Crystal & Symmetry & Functional & N(E$_F$) including spin-orbit coupling [per eV per atom] & SOC-corrected cohesive energy [eV atom⁻¹] \\
\hline
tantalum niobium carbide (TaNb$_5$C$_6$) & C2/m, no. 12 & r2SCAN meta-GGA & 0.33 & 7.73 \\